r²SCAN gives Mo2P3 (C2/m) a volume of 15.5 Å³/atom.

r²SCAN predicts that NiSc₂As₂ (P6₃/mmc, hexagonal) has an absorption of a small sphere in water (400 to 700 nm) of 14 μm²/μm³ and an absorption of a small sphere in water (700 to 1350 nm) of 5.6 μm²/μm³.

r²SCAN gives Ga₈CuPd₂ (C2/m, monoclinic) an absorption of a small sphere in water (400 to 700 nm) of 10 μm²/μm³ and an absorption of a small sphere in water (700 to 1350 nm) of 3.1 μm²/μm³.

r²SCAN gives DyAs (Fm-3m) a states at the Fermi level per eV per atom of its element (Dy 5d) of 0.085, a states at the Fermi level per eV per atom of its element (As 4s) of 0.00 and a states at the Fermi level per eV per atom of its element (As 4p) of 0.077.

r²SCAN gives TaNi7As2 (I4/mmm) a nearest neighbours (Ni–As) of 2.34 Å, a nearest neighbours (Ni–Ni) of 2.56 Å and a nearest neighbours (Ta–Ni) of 2.56 Å.

r²SCAN predicts that Na₂CaC₂O₆ (R-3, rhombohedral) has a hole mass (in the ab plane) of 6.6 m_e and a hole mass (along c) of 9.9 m_e.

r²SCAN predicts that CuZr₅Sb₃ (P6₃/mcm, hexagonal) has a colour CIELAB (L*) of 76, a colour CIELAB (a*) of -4, a colour CIELAB (b*) of 9 and a colour CIELAB (C*) of 10.

r²SCAN gives GaNb (Cmcm, orthorhombic) an absorption of a small sphere in water (400 to 700 nm) of 13 μm²/μm³ and an absorption of a small sphere in water (700 to 1350 nm) of 4.9 μm²/μm³.

r²SCAN predicts that Zr2Fe3Co (P63/mmc) has a plasma frequency of 3.04 eV, a rms Fermi velocity of 2.76 ×10⁵ m/s, a resistivity times mean free path of 16.0 ×10⁻¹⁶ Ω m², a lowest plasma frequency of 2.81 eV, a highest plasma frequency of 3.46 eV and a resistivity times mean free path along best axis of 12.4 ×10⁻¹⁶ Ω m².

r2SCAN+rVV10 gives Cs6H3Br2Cl (C2/m) an electron density of states mass of 0.53 m_e, an effective density of conduction states at 300 K of 9.8e+18 per cm³, a distance to the next conduction band of 0.35 eV, a hole mass of 14 m_e, a hole density of states mass of 14 m_e and an effective density of valence states at 300 K of 1.4e+21 per cm³.

r²SCAN predicts that Sn₄Ru₄Sr₃ (I-43m, cubic) has an interband ε2 (3 eV) of 14 and an interband ε2 (5 eV) of 5.7.

r2SCAN+rVV10 gives BiTlNa₂I₆ (R3, rhombohedral) an electrons per atom (filled shells, I 5p) of 5.4 and a band centre from the valence band top (filled shells, I 5p) of -1.61 eV.

r²SCAN gives La₃Ge₄Si₂ (C2/m, monoclinic) a plasma frequency of 4.83 eV, a rms Fermi velocity of 5.97 ×10⁵ m/s, a resistivity times mean free path of 13.8 ×10⁻¹⁶ Ω m², a lowest plasma frequency of 3.35 eV, a highest plasma frequency of 5.83 eV and a resistivity times mean free path along best axis of 10.1 ×10⁻¹⁶ Ω m².

r²SCAN predicts that InCo₄Hf₅ (P4/mmm, tetragonal) has an electrons per atom (filled shells, In 5p) of 2.4 and a band centre from the Fermi level (filled shells, In 5p) of -3.04 eV.

HSE06 gives Tl2U3MoO12 (C2/m) a sizes of the largest moments within atomic spheres (Mo) of 1.01 μB.

r²SCAN gives Ni₂Mn₃Y (Cmmm, orthorhombic) a volume of 15.7 Å³/atom.

r²SCAN gives RhLaP₂ (R-3m, rhombohedral) (remark: metallic, and in good metals electrons carry most of the heat) a bulk over shear modulus of 1.89, a longitudinal sound speed of 5.69 km/s, a transverse sound speed of 3.17 km/s, a mean sound speed of 3.53 km/s, a Debye temperature of 396 K and a minimum lattice thermal conductivity of 0.95 W/(m K).

r²SCAN predicts that Mg6IrGa2 (P-62m) has a plasma frequency of 4.91 eV, a rms Fermi velocity of 8.15 ×10⁵ m/s, a resistivity times mean free path of 17.5 ×10⁻¹⁶ Ω m², a lowest plasma frequency of 4.60 eV, a highest plasma frequency of 5.49 eV and a resistivity times mean free path along best axis of 15.1 ×10⁻¹⁶ Ω m².

HSE06 gives TcGdLi₄O₆ (C2, monoclinic) a calculated band gap of 1.88 eV.

r²SCAN gives PdCuBiS₃ (P2₁2₁2₁, orthorhombic) a shear modulus of 22.8 GPa, a Young's modulus of 60.7 GPa, a Poisson ratio of 0.33, a density of 6.45 g/cm³, a hydrostatic bulk modulus of 58.2 GPa and a universal anisotropy index of 0.94.

r²SCAN predicts that Ir₂CaSi₂ (P4/nmm, tetragonal) has a resistivity times mean free path along worst axis of 50.7 ×10⁻¹⁶ Ω m².

r2SCAN+rVV10 shifted to the HSE06 gap predicts that CsHgGa2I8 (P-3) has a refractive index at long wavelengths of 2.48, an electronic permittivity of 6.17, a refractive index at 589 nm of 2.68, a birefringence at long wavelengths of 0.566, a birefringence at 589 nm of 0.281 and an onset of direct absorption at 1 per μm of 0.72 eV.

r²SCAN gives Pd₆HfSc₅ (Immm, orthorhombic) a volume of 18.0 Å³/atom.

r²SCAN gives Zn₄YSr₃ (P4/mmm, tetragonal) (remark: metallic, and in good metals electrons carry most of the heat) a bulk over shear modulus of 1.51, a longitudinal sound speed of 3.73 km/s, a transverse sound speed of 2.22 km/s, a mean sound speed of 2.45 km/s, a Debye temperature of 243 K and a minimum lattice thermal conductivity of 0.50 W/(m K).

r²SCAN gives Zn₄Au₄Ca₃ (Immm, orthorhombic) a states at the Fermi level per eV per atom of its element (Ca 3d) of 0.46, a states at the Fermi level per eV per atom of its element (Au 5d) of 0.050 and a states at the Fermi level per eV per atom of its element (Zn 3d) of 0.006.

r²SCAN gives Au₂Pd₆Ni (C2/m, monoclinic) a mean Bader basin volume (Ni) of 11.2 Å³, a mean Bader basin volume (Pd) of 15.2 Å³ and a mean Bader basin volume (Au) of 17.2 Å³.

r2SCAN+U gives Fe3Sb(PO4)6 (R3) a states at the Fermi level of 0.22 per eV per atom.

r²SCAN predicts that Sc4PdPt2Ag (R-3m) has a width of hyperbolic range of 0.00 eV and a mean interband ε2 from 800 to 2500 nm of 26.

r²SCAN predicts that Ir₂La₂Si (C2/c, monoclinic) has a plasma frequency of 2.54 eV, a rms Fermi velocity of 3.00 ×10⁵ m/s, a resistivity times mean free path of 24.2 ×10⁻¹⁶ Ω m², a lowest plasma frequency of 2.20 eV, a highest plasma frequency of 2.96 eV and a resistivity times mean free path along best axis of 18.4 ×10⁻¹⁶ Ω m².

r2SCAN+SOC predicts that SnIn₂ZnF₆ (R-3, rhombohedral) has a valence spin splitting of 0.00 meV, a valence spin splitting coefficient α of 0.00 eV Å, a conduction spin splitting of 0.00 meV and a conduction spin splitting coefficient α of 0.00 eV Å.

r²SCAN gives Au₂Pt₇La₃ (R-3m, rhombohedral) a shear modulus of 50.0 GPa, a Young's modulus of 136 GPa, a Poisson ratio of 0.36, a density of 15.2 g/cm³, a hydrostatic bulk modulus of 158 GPa and a universal anisotropy index of 0.55.

r²SCAN predicts that ZnRu₂Zr (P4/mmm, tetragonal) has a mean spins with what they induce (Ru) of 0.29 μB.